Simulation summary

compound, case, theory, remark, crystallographic density [g/cc], effective polar-mode frequency [cm-1]
tetragonal P42/nmc HfO2 containing 6.25 Sr atoms per 100 cation sites and 3.12 compensating vacancies per 100 O sites (dopants successively filling adjacent cation sheets normal to the polar phase's [010] direction), unstrained Hf30Sr2O62 supercell, r2SCAN+rVV10, "the tetragonal cell is distorted, and is tetragonal only on average", 10.152, 248